Calculations on Al9CaY2 (space group No. 166) with revTPSS (remark: doubtful: it includes the strain energy of another functional's geometry) yield an energy of formation of -0.34 eV per atom.
Calculations on In3AuSb4 (space group I-42m) with MACE-MPA-0 (machine-learned potential) yield a volume of 34.5 Å³ per atom.
With PBEsol, we obtain for MoS4Sr (space group No. 88) a mean electron mass of 0.86 electron masses.
Calculations on In2P2Sr (space group No. 166) with r2SCAN yield a mean electron mass of 0.10 electron masses.
Calculations on CTi3 (space group No. 71) with LDA yield a density of states within about 0.2 eV of the Fermi level of 0.974 states/eV per atom and a mean Fermi velocity of 2.167 10⁵ m/s.
Calculations on AsGa2In2P3 (space group No. 35) (using the In2Ga2P3Sb cell parameters) with HSE06 yield a computed band gap of 1.07 eV.
With HSE06, we obtain for LaPtTe (space group No. 187) an elastic Debye temperature of 238.8 K.
Calculations on Ca4SSe3 (space group Cmmm) with PBEsol yield a volume of 24.5 Å³ per atom.
Calculations on CaO6Ta2 (space group No. 123) with HSE06 yield a density of 6.875 g/cm³, a mean distance to the nearest neighbour of 2.032 Å, a lattice constant a of 3.906 Å, a lattice constant c of 7.882 Å and a mean distance from the Ca site to its 12 nearest neighbours of 2.686 Å.
With BLYP, we obtain for CoIrSi4Ti2Zr2 (space group No. 21) (remark: doubtful: it includes the strain energy of another functional's geometry) an energy of formation of -0.53 eV per atom.
Calculations on HfN2Ti3Zr4 (space group No. 69) with MACE-MPA-0 (machine-learned potential) yield an energy of formation of -0.71 eV per atom.
With HSE06, we obtain for CuInAl3GaS8 (space group R3m) a volume of 18.6 Å³ per atom.
Calculations on HfMoN4Zr2 (space group No. 10) with r2SCAN yield a volume of 11.5 Å³ per atom.
With PBEsol, we obtain for HgS6Zn5 (space group No. 21) a lowest optical phonon at the zone centre (negative if imaginary) of 46.79 cm⁻¹, a mean electronic relative permittivity of 6.663, a mean lattice thermal conductivity at 300 K of 6.015 W/(m K), a mean lattice thermal conductivity at 300 K with a single isotope of each element of 6.241 W/(m K) and a long-wavelength refractive index (mean over directions) of 2.581.
With r2SCAN, we obtain for CdGe4Te5 (space group I4/mmm) (on the lattice of CdSn4Te5) a lowest optical phonon at the zone centre (negative if imaginary) of -126.7 cm⁻¹.
Calculations on InLaMgSc (space group No. 44) with PBEsol yield a volume of 25.6 Å³ per atom.
With rVV10, we obtain for AcNa2Te4Y (space group No. 10) a hole mass (harmonic mean over directions) of 0.394 m_e.
Calculations on CsLaS2O8 (space group P-3m1) with r2SCAN yield a lattice constant a of 5.640 Å, a lattice constant c of 8.698 Å, a density of 3.216 g/cm³ and a mean distance to the nearest neighbour of 1.707 Å. Measurements on CsLaS2O8 (monoclinic, P21/c) find a density of 4.13 g/cm³ (calculated from X-ray cell).
Calculations on pyrite-type N2Si (+1.2% (001) biaxial strain) with GFN1-xTB (tight binding) yield an energy relative to the unstrained cell of 4.952 meV/atom and a mean in-plane stress, positive in tension of 8.343 GPa.
Calculations on Au2Si (space group Cmc21) with optB88-vdW (remark: doubtful: it includes the strain energy of another functional's geometry) yield an energy of formation of 0.09 eV per atom.
With r2SCAN, we obtain for Hg5S2SeTe2 (space group No. 12) a mean distance from the Hg site to its 6 nearest neighbours of 2.917 Å.
Calculations on ordered Si0.2Ge0.8 (space group No. 160) with MS2 yield a volume of 22.3 Å³ per atom.
With HSE06, we obtain for B3CMo6 (space group No. 38) (-1.5% (001) biaxial strain) a computed band gap of 0.00 eV.
Calculations on AlGdPdZn2 (space group No. 44) with HSEsol yield a lowest optical phonon at the zone centre (negative if imaginary) of 86.75 cm⁻¹.
With HSE12s, we obtain for Ru6TaZn3Zr2 (space group No. 65) a density of states within about 0.4 eV of the Fermi level of 0.439 states/eV per atom.
Calculations on LiO (space group No. 136) with BLYP yield a lowest optical phonon at the zone centre (negative if imaginary) of 132.8 cm⁻¹.
Calculations on NiSi2Zr (space group No. 129) with r2SCAN yield an elastic constant C33 of 192.9 GPa, an elastic constant C44 of 121.5 GPa, a Poisson's ratio (Hill average) of 0.237, a longitudinal speed of sound in a polycrystal of 6.804 km/s, a transverse speed of sound in a polycrystal of 3.994 km/s and an elastic Debye temperature of 532.3 K.
Calculations on Ge4S2SeTe (space group No. 8) (pressurized to 1.5 GPa) with PBEsol yield a lowest optical phonon at the zone centre (negative if imaginary) of 59.11 cm⁻¹.
Calculations on 2H-S2W ([0001]–[11-20] shear strain: +2.4%) with PBEsol on HSE06 bands + spin-orbit coupling yield an electron mobility at 300 K (mean over directions) of 216.2 cm²/(V s) and a hole mobility at 300 K (mean over directions) of 886.3 cm²/(V s).
Calculations on RhTi5 (space group No. 123) with PET-OMAD-S (machine-learned potential) yield a bulk modulus of 118 GPa.
With r2SCAN0, we obtain for InN3Sc2 (space group No. 164) a volume of 11.7 Å³ per atom.
With PBEsol, we obtain for K2GeClBr3 (space group Immm) a mean electron mass of 0.15 electron masses.